Simulation summary

4H-SiC (space group P63mc), Be on Si's site next to vanadium (V, which isn't a vacancy) on Si's site, 4H polytype, charge -2, spin 1/2, on the hexagonal site of Si and the quasi-cubic site of Si, about Cs symmetry, nucleus: V with 4 C at 1.85 to 2.09 Å, part of the defect and with the most spin
functional: DD-PBE0 on HSE06 geometries
remark: not checked against measurements
⁵¹V quadrupolar coupling constant: -5.24 MHz

monoclinic HfO2 (space group P21/c), Ba on Hf's site next to W on Hf's site, charge -1, spin 1/2, about C1 symmetry, nucleus: Hf with 7 O at 2.06 to 2.23 Å, 3.85 Å from the atom with the most spin
functional: DD-PBE0 on HSE06 geometries
remark: hardly checked against measurements for such a metal; the isotropic part lacks core polarization
¹⁷⁷Hf isotropic hyperfine parameter a_iso: 17.8 MHz
axial part (A∥ − A_iso)/2 of the ¹⁷⁷Hf hyperfine tensor: 1.09 MHz

bare Co(0001), band of the Co-O stretch of O bonded to three Co and Mo (mixed with the Mo-O stretch of O bonded to three Co and Mo; one mode per cell) at the reacting site after the step MoOCl4 → MoOCl3* + Cl*, 0.8 nm² cell
functional: rev-vdW-DF2
remark: the product may have lower forms
average bond length for the stretching mode: 2.012 Å

Rh1 Si1 (space group Pnma, #62), interstitial Li diffusion, lattice parameters b < a < c
functional: r2SCAN
q_Bader(Li) at the transition state: 0.83 e
magnetic moment of Li at the transition state: 0 μB
relaxation volume at the saddle point: 12.6 Å3
closest Li-Si contact in the saddle-point configuration: 2.25 Å
closest Li-Rh contact in the saddle-point configuration: 2.30 Å

zinc-blende GaAs (space group F-43m), As on Ga's site next to C on As's site, charge +1, C3v symmetry, local vibrational mode: the 2nd highest of 2, mainly a stretch of As-C
functional: RPBE at r2SCAN's lattice
harmonic mode frequency ω (64-site supercell, Brillouin zone sampled at one point): 493 cm^-1

Cu (space group Fm-3m, #225), ordered alloy formed by replacing 1 out of every 16 Cu atoms with Zn, neutral Cu15Zn cell of space group Im-3m, uniaxial tension along [110], other stress components relaxed
functional: r2SCAN
stored elastic energy at 8.8% elongation: 22.9 meV atom⁻¹
stored elastic energy at 10% elongation: 26.8 meV atom⁻¹

gas-phase oxidative addition NbCp(CO)3 + CH3CH2I → Nb(C2H5)CpI(CO)3
functional: transition-state theory with Eckart tunneling on ωB97M-V//ωB97X-D3(BJ)
remark: this method missed its lab check on rates; may be far slower at low pressure; backside and radical paths weren't searched
log10 of the per-collision reaction probability at 100 °C in the high-pressure limit: -10.6
log10 of the per-collision reaction probability at 200 °C in the high-pressure limit: -9.6
log10 of the per-collision reaction probability at 300 °C in the high-pressure limit: -9.0
log10 of the per-collision reaction probability at 400 °C in the high-pressure limit: -8.6

fluorinated anatase TiO2(101), with 5.2 terminal F and 5.2 bridging F per nm², after replacing 2.6 O per nm² by 2 F each, 1.16 nm² cell
functional: r2SCAN+rVV10
remark: a rebuilt layer, which a real surface needn't reach
E_vac(modified) − E_vac(unmodified), each relative to the potential deep in the slab: -0.06 eV

reaction cyclo[C(CH3)(Si)CHCHCHCH]* → (MeCp)* + Si* on Sc/Si-terminated ScSi(010) (axes c < a < b)
functional: optB88-vdW//rev-vdW-DF2
remark: the same calculation in rev-vdW-DF2 missed its lab check
activation energy (E_a) relative to the adsorbed reactant state: 0.19 eV

IrF5 adsorbed on Ir(100)
functional: rev-vdW-DF2
shortest Ir_ads–Ir_surf distance: 2.85 Å
nearest-neighbour F_ads–Ir_surf distance: 2.15 Å
longest iridium-fluorine bond length in the adsorbate: 2.01 Å

amorphous ternary oxide containing indium and zinc in a mole ratio of 2 to 1, O atom (bonded to 4 In and 1 Zn; to 3 In and 1 Zn without the defect; 3.01 Å from the defect) at an O vacancy holding one H (charge +1; as H on metal; the missing O was bonded to 2 In and 1 Zn; nearest metals Zn at 1.8 Å, In at 2.1 Å, In at 2.6 Å, In at 3.7 Å and Zn at 3.8 Å)
functional: HSE06 on r2SCAN geometries
remark: such values missed their lab check; a learned potential made the glass; includes a lasting rearrangement of the glass; the sign means little, as η is near 1
C_Q(¹⁷O): 1.40 MHz

MoPt2-type WPt2
functional: RPBE + Boltzmann transport
remark: the same calculation in r2SCAN missed its lab check
ρ_ph along the a axis at 673 K: 22.3 μΩ·cm
phonon-limited electrical resistivity along b at 673 K: 47.0 μΩ·cm
c-axis phonon-limited resistivity at 673 K: 87.9 μΩ·cm
phonon-limited electrical resistivity at 673 K, averaged over directions: 38.7 μΩ·cm